the gas-phase protolysis SiH2I2 + CH3C(O)OH → SiHI2OC(CH3)(O) + H2 | PBE0-D3(BJ)//ωB97X-D3(BJ) (remark: the same calculation in ωB97M-V missed its lab check on activation energies) | H(TS) − H(separated reactants) at 298 K on the singlet (S = 0) surface: 59.3 kJ/mol
protolytic ligand substitution of RuCl4(g) with (CH3)3CNH2(g) that produces Ru((CH3)3CNH)Cl3(g) and releases HCl(g) | PBE0-D3(BJ)//ωB97X-D3(BJ) (remark: the same calculation in ωB97M-V missed its lab check on activation energies; a ground state's spin is unsure) | H(TS) − H(separated reactants) at 298 K on the singlet (S = 0) surface: 19.9 kJ/mol
the gas-phase protolysis GaH2(C2H5) + H2 → GaH3 + C2H6 | CCSD(T)//ωB97X-D3(BJ) (remark: the same calculation in ωB97M-V missed its lab check on activation energies; its basis overbinds saddles with such heavy atoms, so the barrier is probably too low) | H(TS) − H(separated reactants) at 298 K on the singlet (S = 0) surface: 126.1 kJ/mol
reaction of BF<sub>2</sub>CH<sub>3</sub> with HF to form BF<sub>3</sub> and CH<sub>4</sub> in the gas phase | CCSD(T)//ωB97X-D3(BJ) (remark: the same calculation in ωB97M-V missed its lab check on activation energies) | H(TS) − H(separated reactants) at 298 K on the singlet (S = 0) surface: 113.9 kJ/mol
gas-phase reaction MoCp2 + Si(OH)(CH3)(OSiH3)2 → MoH(OSi(CH3)(OSiH3)2)Cp2, second reactant: a molecular model of a silanol beside a methyl; surface modeled: a low-k organosilicate | PBE0-D3(BJ)//ωB97X-D3(BJ) (remark: not checked against measurements) | transition-state enthalpy relative to the separated reactants at 298 K for the triplet pathway: 75.5 kJ/mol
gas-phase abstraction Ru(acac)3 + H → Ru(CH3C(O)CHC(CH2)O)(acac)2 + H2, acac: acetylacetonate | ωB97M-V//ωB97X-D3(BJ) (remark: this method missed its lab check on activation energies) | transition-state enthalpy relative to the separated reactants at 298 K for the triplet pathway: 28.9 kJ/mol
reaction of SiH<sub>2</sub>(CH<sub>3</sub>)<sub>2</sub> with H<sub>2</sub> to form SiH<sub>3</sub>CH<sub>3</sub> and CH<sub>4</sub> in the gas phase | r2SCAN-D4//ωB97X-D3(BJ) (remark: the same calculation in ωB97M-V missed its lab check on activation energies) | H(TS) − H(separated reactants) at 298 K on the singlet (S = 0) surface: 281.2 kJ/mol
reaction of SiHCl<sub>2</sub>OCH<sub>3</sub> with CH<sub>3</sub>OH to form SiHCl(OCH<sub>3</sub>)<sub>2</sub> and HCl in the gas phase | r2SCAN-D4//ωB97X-D3(BJ) (remark: the same calculation in ωB97M-V missed its lab check on activation energies; part of the path wasn't followed, so the barrier may be higher) | H(TS) − H(separated reactants) at 298 K on the singlet (S = 0) surface: 39.7 kJ/mol
gas-phase reaction MoH2Cp2 + SiH(NH2)3 → MoH3Cp + Si(NH2)3(cyclo[CHCHCHCHCH]), second reactant: a molecular model of a hydride on nitride; surface modeled: silicon nitride | PW6B95-D3(BJ)//ωB97X-D3(BJ) (remark: not checked against measurements; the saddle lies below the separated products; another of the model's groups binds in the highest saddle, which may lie too low) | transition-state enthalpy relative to the separated reactants at 298 K for the triplet pathway: 268.3 kJ/mol
gas-phase ligand exchange via proton transfer TaBr<sub>5</sub> + HN(CH<sub>3</sub>)<sub>2</sub> → Ta(N(CH<sub>3</sub>)<sub>2</sub>)Br<sub>4</sub> + HBr | PW6B95-D3(BJ)//ωB97X-D3(BJ) (remark: the same calculation in ωB97M-V missed its lab check on activation energies; part of the path wasn't followed, so the barrier may be higher) | H(TS) − H(separated reactants) at 298 K on the singlet (S = 0) surface: 35.4 kJ/mol
reaction of SiHCl(OH)<sub>2</sub> with H<sub>2</sub>O to form SiH(OH)<sub>3</sub> and HCl in the gas phase | PBE0-D3(BJ)//ωB97X-D3(BJ) (remark: the same calculation in ωB97M-V missed its lab check on activation energies) | H(TS) − H(separated reactants) at 298 K on the singlet (S = 0) surface: 54.2 kJ/mol
the gas-phase oxidative addition Ir(Me-amd)(CO)2 + H2O → IrH(Me-amd)(OH)(CO)2, Me-amd: N,N'-dimethylacetamidinate | r2SCAN-D4//ωB97X-D3(BJ) (remark: the same calculation in ωB97M-V missed its lab check on activation energies) | H(TS) − H(separated reactants) at 298 K on the singlet (S = 0) surface: 127.5 kJ/mol
gas-phase conversion of RuCl2(CO)3 to RuClI(CO)3 via protonolysis by HI with release of HCl | r2SCAN-D4//ωB97X-D3(BJ) (remark: the same calculation in ωB97M-V missed its lab check on activation energies; the saddle lies below the separated products) | H(TS) − H(separated reactants) at 298 K on the singlet (S = 0) surface: -67.4 kJ/mol
gas-phase addition of HI to RuOF<sub>4</sub> to form Ru(OH)F<sub>4</sub>I | PW6B95-D3(BJ)//ωB97X-D3(BJ) (remark: not checked against measurements; spin-contaminated) | H(TS) − H(separated reactants) at 298 K on the singlet (S = 0) surface: 115.0 kJ/mol
the gas-phase protolysis Ta((CH3)3CN)(N(CH3)2)3 + H2O2 → Ta((CH3)3CN)(N(CH3)2)2(OOH) + HN(CH3)2 | PW6B95-D3(BJ)//ωB97X-D3(BJ) (remark: the same calculation in ωB97M-V missed its lab check on activation energies; part of the path wasn't followed, so the barrier may be higher) | H(TS) − H(separated reactants) at 298 K on the singlet (S = 0) surface: -29.7 kJ/mol
formation of SiCl(CH<sub>2</sub>)(CH<sub>3</sub>)<sub>2</sub> and HBr from SiCl(CH<sub>3</sub>)<sub>3</sub> and a free Br atom via gas-phase abstraction | PBE0-D3(BJ)//ωB97X-D3(BJ) (remark: the same calculation in ωB97M-V missed its lab check on activation energies; the saddle lies below the separated products; a lower saddle may exist) | activation enthalpy ΔH‡ at 298 K for the doublet pathway from isolated reactants: 38.1 kJ/mol